Computed values

compound	symmetry	system	theory	remark	result
In3Pt2	P-3m1, trigonal	Zr-on-In substitution (6-fold site), on 1 of 18 sublattice sites	OFR2	-	density of states within about 0.4 eV of the Fermi energy 0.288 states/eV per atom
Ru2SrBa3O9	P-3m1, trigonal	-	TM	-	density of states within about 0.4 eV of the Fermi energy 0.401 states/eV per atom; spin polarisation near the Fermi level 34.56 %; highest spin magnetic moment among all atomic sites 1.582 μ_B
Mg5Au3	P63/mcm	Cd substituting for Mg (8-fold site), 1 in 20	r²SCAN	doubtful	density of states within about 0.4 eV of the Fermi energy 0.314 states/eV per atom
ordered W0.875Mo0.125	Im-3m, cubic	neutral Mo vacancy, periodic cell with 32 atoms	PBEsol	-	density of states within about 0.4 eV of the Fermi energy 0.482 states/eV per atom
PtCu3	Pm-3m	Na substituting for Pt, 1 in 8	PBEsol	-	density of states within about 0.4 eV of the Fermi energy 0.396 states/eV per atom
Al4AuPt3Y2	P-4m2, tetragonal	-	HISS	-	density of states within about 0.4 eV of the Fermi energy 0.450 states/eV per atom
Ba2Pd3Ga4Sn	C222	Sr substituting for Ba, 1 in 6	PBEsol	-	density of states within about 0.4 eV of the Fermi energy 0.502 states/eV per atom
ordered Hf0.5Ti0.5C	P4/nmm, tetragonal	neutral C interstitial, periodic cell with 32 atoms	PBEsol	-	density of states within about 0.4 eV of the Fermi energy 0.195 states/eV per atom
Nb2V3Ru3	Cmmm	-	PBEsol	-	density of states within about 0.4 eV of the Fermi energy 0.973 states/eV per atom; mixing energy relative to V5Ru3 and Nb5Ru3 in the Cmmm structure 43.76 meV per atom
6H-barium ruthenate	-	Sb-on-Ru substitution (site 2 of 2), on 1 of 6 sublattice sites	LDA	-	density of states within about 0.4 eV of the Fermi energy 0.611 states/eV per atom
Ta (tantalum)	Fd-3m, cubic	-	optB88-vdW	-	density of states within about 0.4 eV of the Fermi energy 1.125 states/eV per atom
Sc8Si3Te4Se	R-3m, rhombohedral	Bi-on-Sc substitution (next to 3 Si and 3 Te), on 1 of 16 sublattice sites	r²SCAN+SOC	-	density of states within about 0.4 eV of the Fermi energy 0.335 states/eV per atom